DFT results

compound	symmetry	system	functional	smallest nearest-neighbour separation between titanium atoms [Å]	minimum Ti–Si nearest-neighbor distance [Å]	smallest nearest-neighbour separation between silicon atoms [Å]
Si2Ti	Fddd, orthorhombic	randomly distributed substitutional Si on Ti sites, defect-to-lattice-site ratio 2.9:100, corresponding to 9% of the titanium positions	DFT-PBEsol	3.11	2.47	2.36